DFT results

When the aluminum bismuth oxide AlBiO4 (#152) is calculated with HSE06@PBE, the calculated bandgap is 2.80 eV.
We ran HSE06@PBE on Ag2TeO3 (Pma2) and found that its calculated bandgap is 2.40 eV.